Simulation summary

| Compound | System | Theory | Remark | Shortest bond length Hf-O [Å] | Longest bond length Hf-O [Å] | Shortest bond length Hf-F [Å] | Longest bond length Hf-F [Å] | Bond length Hf-F (to the adsorbate) [Å] |
|---|---|---|---|---|---|---|---|---|
| fluorinated monoclinic HfO$_2$(001) with 7.6 × 10¹⁴ bridging F atoms/cm² | surface Hf atom (bonded to 4 O and 2 F, and to F of the adsorbate; 0.9 Å below the adsorbate-free surface's top heavy atom) beside reacted HF (split into F (on Hf) and H (on O)), 0.95 nm⁻² coverage | r2SCAN+rVV10 | one of several forms of this termination; the surface is metastable, as it has a lower form; other products may be lower | 2.04 | 2.32 | 2.09 | 2.11 | 1.92 |